{"formula": "ordered AlP₀.₅As₀.₅", "sg": "P-4m2", "xc": "PBEsol", "volume per atom [Å^3/atom]": 22}
{"formula": "NbPtAl2", "sg": "P4/mmm", "case": "-1.5% uniaxial strain along [001]", "xc": "WC", "volume per atom [Å^3/atom]": 15}
{"formula": "Ca2PdPtH8", "sg": "C2/m", "xc": "SCAN+rVV10", "volume per atom [Å^3/atom]": 11}
{"formula": "SrCu₂Al", "sg": "P6₃/mmc", "xc": "PET-OMat-S (machine-learned potential)", "volume per atom [Å^3/atom]": 21}
{"formula": "BaAgAu2Ga", "sg": "I-4m2", "xc": "PET-OMat-S (machine-learned potential)", "volume per atom [Å^3/atom]": 25}
{"formula": "Si₅C₃Ge₂", "sg": "I-4m2", "xc": "PET-OMat-S (machine-learned potential)", "volume per atom [Å^3/atom]": 14}
{"formula": "Zr₂PtNiGe₂", "sg": "R3m", "xc": "r2SCAN", "volume per atom [Å^3/atom]": 18}
{"formula": "HfNi₂Si₂", "sg": "I4/mmm", "case": "-1% uniaxial strain along [001]", "xc": "MS-B86bl", "volume per atom [Å^3/atom]": 13}